Computed values

Crystal	Space group	System	Theory	Electronic permittivity by independent particles with spin-orbit coupling
Hg3Tl2Se4	C2/c	gap: HSE06, wavelength: 589, thickness: 500	PBE with spin-orbit coupling, by independent particles and with the shift to HSE06's gap	10.54
Cs2NaIrF6	Fm-3m	gap: G0W0, wavelength: 589, thickness: 500	PBE with spin-orbit coupling, by independent particles and with the shift to G0W0's gap	2.45